Simulation summary

formula; symmetry; experiment; method; result
ScOs₂; P6₃/mmc, No. 194; a = 5.179, c = 8.484 Å (C14); optB86b-vdW; "lattice constant a 5.192 Å; lattice constant c 8.484 Å"
strontiofluorite (strontium fluoride); -; a = 5.8 Å (fluorite type); rVV10; lattice constant a 5.825 Å